Computed values

At the RPBE//r2SCAN+rVV10 level, a neutral Si atom on Al's site in bare AlAs(001)-c(4×4) (β structure) (1.28 nm² supercell) (remark: r2SCAN+rVV10 missed its lab check) shows a segregation energy from the ninth to the third atomic layer (negative if favourable) of -0.97 eV, a subsurface segregation energy from the ninth to the fifth atomic plane (negative if favourable) of -0.44 eV and a seventh-layer segregation energy relative to the ninth atomic layer (negative if favorable) of -0.24 eV.